Task: estimate the HSE06 ΔSCF on r2SCAN+rVV10 geometries result for a surface N atom (bonded to H and 2 Si, and to B of the adsorbate; 0.8 Å below the adsorbate-free surface's top heavy atom) beside intact adsorbed BCl3 on a-Si$_{3}$N$_{4}$ whose surface holds 4.3 F and 4.3 NH per nm² (coverage 0.86 × 10¹⁴ cm⁻²) (remark: its lab check passed, but had no case like this; one small patch, and a learned potential made the glass; the surface is metastable, as it has a lower form).
Answer: binding energy E$_{b}$ of the nitrogen 1s level with respect to the vacuum level of the surface without adsorbates (calibrated to one measured line) 404.31 eV and nitrogen 1s core-electron binding energy shift (ΔCEBE) from the same level in the substrate 1.40 eV